Calculated properties

Task: estimate the r²SCAN+rVV10 result for the reaction Y(acac)* + 2 F* → Y vacancy + YF2(acac)(g) at a top Y atom (originally bonded to 8 F) on (010) surface of YF3 (1.66 nm² surface cell) (remark: not checked against measurements).
Answer: desorption energy of the volatile etch product 5.83 eV

Task: estimate the r²SCAN+rVV10 result for the reaction Zn(NH3)2* + 2 F* → Zn vacancy + ZnF2(NH3)2(g) at a top Zn atom (originally bonded to 4 F and 1 O) on fluorinated wz-ZnO(10-10), 11.9 F nm⁻² (1.34 nm² surface cell) (remark: not checked against measurements; the surface is metastable, as it has a lower form).
Answer: desorption energy of the volatile etch product 3.52 eV